DFT results

1. Sr3V2O8 in R-3c: DFT (r2SCAN) average surface energy of the equilibrium crystal shape 0.75 J/m2, area fraction of the dominant facet family in the Wulff shape 38 %, flatness of the equilibrium crystal shape 1.12, degree of elongation of the equilibrium particle shape 1, sphericity of the Wulff shape 0.94, formation energy of a 5 nm nanoparticle -3.042 eV/atom
2. SbTe5 in C222_1: r2SCAN+D4 average surface energy of the equilibrium crystal shape 0.28 J/m2, flatness of the equilibrium crystal shape 1.06, degree of elongation of the equilibrium particle shape 1.04, formation energy of a 5 nm nanoparticle 0.068 eV/atom
3. Pt in Fm-3m: DFT (LDA) average surface energy of the equilibrium crystal shape 2.15 J/m2, area fraction of the dominant facet family in the Wulff shape 44 %, flatness of the equilibrium crystal shape 1, degree of elongation of the equilibrium particle shape 1, sphericity of the Wulff shape 0.95, formation energy of a 5 nm nanoparticle 0.250 eV/atom [measured: mean surface energy = 2.28 J/m² (at the melting point)]
4. Gd3Sb5O12 in I-43m, face: (2 1 0): DFT (r2SCAN) average surface energy of the equilibrium crystal shape 0.83 J/m2, flatness of the equilibrium crystal shape 1, degree of elongation of the equilibrium particle shape 1, formation energy of a 5 nm nanoparticle -2.261 eV/atom
5. TlBa6Ru4NbO18 in P-3m1, face: (0 0 1): r2SCAN+rVV10 average surface energy of the equilibrium crystal shape 0.52 J/m2, area fraction of the dominant facet family in the Wulff shape 65 %, flatness of the equilibrium crystal shape 3.64, degree of elongation of the equilibrium particle shape 1, sphericity of the Wulff shape 0.69, formation energy of a 5 nm nanoparticle -2.191 eV/atom
6. KCu4Sn2 in R-3m: r2SCAN+rVV10 average surface energy of the equilibrium crystal shape 0.79 J/m2, area fraction of the dominant facet family in the Wulff shape 35 %, flatness of the equilibrium crystal shape 1.55, degree of elongation of the equilibrium particle shape 1, sphericity of the Wulff shape 0.92, formation energy of a 5 nm nanoparticle 0.078 eV/atom
7. TlPaO3 in Pm-3m: DFT (r2SCAN) average surface energy of the equilibrium crystal shape 0.85 J/m2, area fraction of the dominant facet family in the Wulff shape 56 %, flatness of the equilibrium crystal shape 1, degree of elongation of the equilibrium particle shape 1, sphericity of the Wulff shape 0.92, formation energy of a 5 nm nanoparticle -2.831 eV/atom
8. BaPd in Cmcm: DFT (r2SCAN) average surface energy of the equilibrium crystal shape 0.47 J/m2, area fraction of the dominant facet family in the Wulff shape 43 %, flatness of the equilibrium crystal shape 1.53, degree of elongation of the equilibrium particle shape 1.03, sphericity of the Wulff shape 0.86, formation energy of a 5 nm nanoparticle -0.456 eV/atom